DFT results

Q: What does AM05 give for tetragonal CaIn$_2$Sb [#123]?
A: The average DOS within approximately ±0.2 eV of the Fermi level is 0.423 states/eV per atom.